DFT results

compound; space group; measured; method; result
GaCsSe₂-mC16; No. 15; -; r²SCAN+rVV10; "ρ_calc 4.50 g/cm^3; energy above the lowest-energy combination of other phases 24 meV atom⁻¹; cohesive energy per atom 3.46 eV/atom"
Zn₂YLi; No. 225; -; DFT (PBEsol); "ρ_calc 5.14 g/cm^3; N(EF) 0.48 per eV per atom"
LuOsC; P4/mmm; -; r²SCAN+rVV10; "ρ_calc 13.91 g/cm^3; energy above the lowest-energy combination of other phases 125 meV atom⁻¹; cohesive energy per atom 7.30 eV/atom; N(EF) 0.34 per eV per atom"
SnCsAs; No. 31; -; DFT (r2SCAN); "ρ_calc 4.89 g/cm^3; cohesive energy per atom 2.71 eV/atom"
SrCu2As2; I4/mmm; -; DFT (r2SCAN); "ρ_calc 6.39 g/cm^3; cohesive energy per atom 3.66 eV/atom; N(EF) 0.325 per eV per atom"
Li5TlB4; Pmm2; -; DFT (r2SCAN); "ρ_calc 3.57 g/cm^3; energy above the lowest-energy combination of other phases 45 meV atom⁻¹; cohesive energy per atom 3.69 eV/atom; N(EF) 0.20 per eV per atom"
beta-TeO₂; -; density = 5.9 g/cm³ (orthorhombic, 298 K); r²SCAN+D4; "ρ_calc 5.73 g/cm^3; energy above the lowest-energy combination of other phases -59 meV atom⁻¹"
In₂IBr; No. 38; -; r²SCAN+rVV10; "ρ_calc 5.38 g/cm^3; energy above the lowest-energy combination of other phases 14 meV atom⁻¹; cohesive energy per atom 2.67 eV/atom"